DFT results

We ran HSE06 on an O vacancy with 2 N in place of 2 O beside it near the interface of amorphous Al₂O₃ on amorphous InGaZnO₄ (1.2 Å into the amorphous Al2O3 from interface 1) (remark: one site in one model; includes a wider rearrangement of the stack; an unsure charge correction; this method missed its lab check) and found that its (+4/0) charge transition level above the VBM of amorphous InGaZnO₄ is 1.58 eV.

We ran HISS on substitutional N on the O site plus added H near the a-SiO₂/a-InGaZnO₄ heterointerface (interface model 2) (3.5 Å into the amorphous InGaZnO4 from interface 2) (remark: one site in one model; the passivant doesn't stay bonded at the defect; includes a wider rearrangement of the stack; an unsure charge correction; its depth differs with its charge; the same calculation in HSE06 missed its lab check) and found that its (+6/+4) charge transition level above the VBM of amorphous InGaZnO₄ is 1.44 eV and its (+4/0) charge transition level above the VBM of amorphous InGaZnO₄ is 1.59 eV.